Computed values

We ran EAM (force field) on ZrAg in R3̄m and found that its ΔE relative to P4/nmm is 2.38 meV per atom.